First-principles data

r2SCAN+rVV10 and PBEsol gives GdAgSe2 (space group I41md) a strongest infrared line of 177 cm-1, a strongest infrared line's intensity of 421 km/mol, a total infrared intensity of 1074 km/mol and a highest polar longitudinal frequency of 206 cm-1.
r2SCAN+rVV10 gives greenockite (CdS) a mean linear thermal expansion (1300 K) of 3.8 ppm/K.
r2SCAN+rVV10 predicts that Ga2Te5 (space group #36) has a rms displacement along one axis at 0 K (Ga) of 0.048 Å and a rms displacement along one axis at 0 K (Te) of 0.043 Å.
r2SCAN+U+rVV10 and HSE06 gives CoI4Rb2 (space group #11) an electronic permittivity of 3.24, a refractive index of 1.80, a birefringence of 0.026, a reflectance below the gap of 0.082, an electronic polarisability of 30.1 Å³ per formula unit and a highest polar longitudinal frequency of 220 cm-1.
r2SCAN with spin–orbit coupling predicts that AgPSr (space group #194) (remark: The undoped crystal's own electrons and holes change the coefficient by 10 μV/K or more up to 10¹⁸ per cm³ at 600 K and up to 10¹⁹ at 900 K, and the second set's often at heavier doping and lower temperature too. Those values hang on the gap, and on giving electrons and holes the same relaxation time. r2SCAN usually makes a gap too narrow. HSE06 gives these bands a gap of 0.89 eV) has a undoped conductivity over relaxation time (a, 300 K) of 3.4e-05 ×10¹⁸ per Ω m s, a undoped conductivity over relaxation time (a, 600 K) of 0.045 ×10¹⁸ per Ω m s, a undoped conductivity over relaxation time (a, 900 K) of 0.62 ×10¹⁸ per Ω m s, a undoped conductivity over relaxation time (c, 300 K) of 6.2e-06 ×10¹⁸ per Ω m s, a undoped conductivity over relaxation time (c, 600 K) of 0.0078 ×10¹⁸ per Ω m s and a undoped conductivity over relaxation time (c, 900 K) of 0.11 ×10¹⁸ per Ω m s.
r2SCAN+U gives β-NiO4U a mean on site force constant (Ni) of 154 N/m, a mean on site force constant (U) of 612 N/m and a mean on site force constant (O) of 175 N/m.
DFT (PBEsol) predicts that Fe7Mn (space group #229) has a plasma energy (carriers by spin, majority) of 3.7 eV, an electron phonon coupling lambda (carriers by spin, majority) of 0.52, a transport electron phonon coupling (carriers by spin, majority) of 0.58, a plasma energy (carriers by spin, minority) of 4.1 eV, a states at Fermi level (carriers by spin, minority) of 0.28 per eV per atom and an electron phonon coupling lambda (carriers by spin, minority) of 0.30.
r2SCAN meta-GGA predicts that NaGe2N3 (space group Cmc21) has an energy above hull of 0.0 meV/atom, a cohesive energy of 4.21 eV/atom and a density of 4.78 g/cm³.